Rb2K4Kr3Te3 (I4/mmm); HSE06; theoretical smallest direct band-gap energy Eg,dir: 3.10 eV